Simulation summary

Compound & Symmetry & Theory & Transverse wave speed c_T in a polycrystalline solid [km/s] & θ_D^el [K] \\
\hline
KNa2SbSe3S & #8 & r²SCAN & 1.755 & 189.3 \\
ordered In0.75Al0.25As0.5P0.5 & #42 & GGA-PBEsol & 2.593 & 293.1 \\
TaMoAuPt & #47 & rev-vdW-DF2 & 2.452 & 322.8 \\
Cu2ZnSiS2Se2 & Fmm2 & GGA-PBEsol & 2.633 & 328.6 \\
Sc5AlN6 & #65 & HSE & 6.337 & 939.2 \\
Y2Se3 & #11 & GGA-PBEsol & 1.987 & 215.3 \\
Ca2CrSbO6 & #12 & r²SCAN & 4.174 & 613.6 \\
MnGeF6 & #2 & r²SCAN & 2.568 & 358.0 \\
Sc3Rh3FeCo2Cd3 & Imm2 & PET-OMat-S (machine-learned potential) & 2.088 & 276.5 \\
GaAl5As6 & #25 & r²SCAN & 3.390 & 394.9 \\
BeCd4Se3Te2 & #44 & GGA-PBEsol & 1.753 & 193.4 \\
La2GdPb9 & #164 & SevenNet-l3i5 (machine-learned potential) & 0.922 & 99.65 \\
ordered Rb0.5K0.5ClF & #63 & PET-MAD-S 1.6 (machine-learned potential) & 1.766 & 206.4 \\
LuScV2O8 & #82 & GGA-PBEsol & 3.096 & 469.8 \\
Be4SeO3 & #215 & GGA-PBEsol & 5.236 & 826.8 \\
ordered CaS0.2Se0.8 & #71 & GGA-PBEsol & 3.126 & 353.9 \\